Calculated properties

Task: estimate the HISS result for BaInGeH in P3m1 (lattice fixed to that of SrInGeH).
Answer: computed lowest direct bandgap 1.598 eV

Task: estimate the DFT-PBEsol result for In₃AsS₃ in Cm ([001] axis strained uniaxially by +1.5%) (remark: without LO-TO splitting).
Answer: ω_max(Γ) 335 cm⁻¹